DFT results

## CH4* → CH3* + H* on Al/Sc-terminated Al3Sc(111)
rev-vdW-DF2 results
remark: not checked against measurements
energy of reaction with all species adsorbed separately: 0.04 eV

## the reaction CH3C(CH)OH* → CH3C(CH)O* + H* on Al/Rh-terminated RhAl(110)
r2SCAN+rVV10//rev-vdW-DF2 results
remark: not checked against measurements
energy of reaction with all species adsorbed separately: -0.75 eV

## CHC* → C2* + H* on Co/Si-terminated CoSi2(110)
RPBE//rev-vdW-DF2 results
remark: not checked against measurements
energy of reaction with all species adsorbed separately: 0.49 eV

## amorphous HfO2 with 6.7 OH/nm², reaction C4H10O3P* + H2O → BuPO3H2 + OH* at a full inhibitor layer of butylphosphonic acid (bound by BuPO3H2 + OH* → PC4H10O3* + H2O; 3.3 per nm²), 1.19 nm² supercell
r2SCAN+rVV10 results
remark: this method missed its lab check on layers' densities and losses; one patch of a glass that a learned potential made
ΔE, separated reactants → adsorbed products: -0.13 eV
ΔE_rxn (separated reactants → separated products): 2.16 eV
product desorption energy: 2.29 eV